Simulation summary

According to DFT-r2SCAN, Zn6PAs3 [R-3m, #166] has a volume per atom of 19.5 Å³/atom.
At the DFT-PBE level, SrPbNb2O6 [I-42m, #121] shows a volume per atom of 13.5 Å³/atom.